Calculated properties

[r2SCAN] LaZrPd2Sb2 (P-3m1), (11-20) surface, 9.1 Å slab: density of electronic states g(E) within roughly 0.2 eV on either side of the Fermi level = 0.678 states/eV per atom
[PBEsol] Sm2Mo2C3 (C2/m), (110) surface, 9.8 Å slab: work function = 2.82 eV
[MACE-MPA-0 (machine-learned potential)] NiAg6Zn (P4/mmm): GH = 29.72 GPa, Young's modulus (Voigt–Reuss–Hill average) = 80.06 GPa, c11 = 137.9 GPa, c12 = 44.67 GPa, c13 = 77.45 GPa, c33 = 109.2 GPa
[WC] PdAu2Ag5 (Pbam), neutral antisite Au on the Pd sublattice, 32-atom supercell, elemental reference states (remark: doubtful: it includes the strain energy of another functional's geometry): E_f = 0.11 eV
[r2SCAN] Ti4O5 (I4/m), Ta incorporated on the Ti sublattice, Ta doping level: 25%: c lattice constant = 4.106 angstrom, average distance from the dopant site to its 6 nearest neighbors = 2.132 angstrom, volumetric strain based on volume per atom = 4.179 %
[HSE06] Na2CN2 (C2/m), (100) surface, 11.8 Å slab: electron affinity = 1.37 eV
[HSE06] OsRu2Pd4 (C2/m): average volume per atom = 14.1 Å³/atom
[r2SCAN] NbVCu2Ge4 (P4mm), neutral H interstitial, 32-atom supercell, elemental reference states: E_f = 0.87 eV
[r²SCAN+rVV10] TiSn3S6Se2 (P3m1), neutral Sn vacancy (site 3 of 3), 36-atom supercell, elemental reference states: E_f = 4.79 eV
[rev-vdW-DF2] CaAuAs (P-6m2): density of electronic states g(E) within roughly 0.2 eV on either side of the Fermi level = 0.289 states/eV per atom, average Fermi velocity = 4.489 10⁵ m/s
[r²SCAN+D3(BJ)] V2Sn3S10 (C2/m), sheet, 1 layer: cleavage energy Ecl = 0.34 J/m²
[HSE06] SrPdP (P-6m2), (11-20) surface, 8.2 Å slab: density of electronic states g(E) within roughly 0.2 eV on either side of the Fermi level = 0.425 states/eV per atom
[LDA] Nb2WSi6 (C222): density of electronic states g(E) within roughly 0.4 eV on either side of the Fermi level = 0.309 states/eV per atom
[PBEsol] Ti5Co4Cu (P4/mmm), (101) surface, 11.5 Å slab: magnetic moment per atom = 0.15 μB per atom
[DSH] BaVO3Cl (Pnma): calculated width of the largest electronic gap close to EF = 5.368 eV, calculated energy of the lowest unoccupied state relative to the highest occupied state = 5.368 eV
[TM] Ti6Rh7Al16 (Fm-3m), neutral antisite Al on the Rh sublattice (site 1 of 2), 29-atom supercell, elemental reference states: E_f = 2.80 eV
[rSCAN] CdInGaSiAs4 (I-4): calculated bandgap energy = 0.69 eV
[PBEsol] Sc5SnBi4 (I4/m), (100) surface, 9.4 Å slab: calculated bandgap energy = 0.00 eV
[r²SCAN+D3(BJ)-ATM] Ag2CO3 (P-6), B incorporated on the C sublattice (site 1 of 3), 1 in every 6 substituted (remark: doubtful: it includes the strain energy of another functional's geometry): energy of substitution = -2.06 eV
[r²SCAN+D3(BJ)-ATM] Pd2PtSn2 (Cmc21), (100) surface, 4.3 Å slab: density of electronic states g(E) within roughly 0.2 eV on either side of the Fermi level = 0.569 states/eV per atom
[LDA] TiVRhGa (F-43m): calculated bandgap energy = 0.00 eV
[r2SCAN] Rh3Bi2S2 (R-3m), Al substituting for Rh, 1 in 12: density of electronic states g(E) within roughly 0.4 eV on either side of the Fermi level = 0.433 states/eV per atom
[r2SCAN] Ba3Au (R-3m), (11-20) surface, 9.2 Å slab: γ_surf = 0.42 J/m²
[PBEsol] Pt2FeNi2Si2 (C2/m): average volume per atom = 12.3 Å³/atom
[r²SCAN+SOC] Cu2CdGeSTe3 (Cm), Br substituting for Te (site 1 of 2), 1 in 12 (remark: doubtful: it includes the strain energy of another functional's geometry): energy of substitution = 0.03 eV
[r²SCAN+D3(BJ)] 4Ha-NbSe2, Zn incorporated on the Nb sublattice (site 1 of 3), Zn doping level: 6.25%: a = 3.467 angstrom, c lattice constant = 25.25 angstrom, average distance from the dopant site to its 6 nearest neighbors = 2.647 angstrom, volumetric strain based on volume per atom = 0.205 %
[r2SCAN] Cs2ReFBr5 (I4mm) (remark: not the ground state): average volume per atom = 34.5 Å³/atom
[PBEsol] ordered Cs0.5K0.5NaTe (P-3m1), (10-10) surface, 13.9 Å slab: γ_surf = 0.49 J/m²
[BEEF-vdW] Ti3Cu2O (P4132), (001) surface, 8.3 Å film (remark: doubtful: it includes the strain energy of another functional's geometry): γ_surf = 2.02 J/m²
[r2SCAN] Ba4GaO (Pmn21), neutral Ba vacancy (13-fold site), 24-atom supercell, elemental reference states (remark: doubtful: a label or description may not fit the structure that was computed): E_f = 0.57 eV
[HISS] MgFe4Sn6 (I-42m), (001) surface, 9.5 Å slab: magnetic moment per atom = 1.03 μB per atom
[HISS] MgNd2TiO6 (P21/c): magnetic moment per atom = 0.60 μB per atom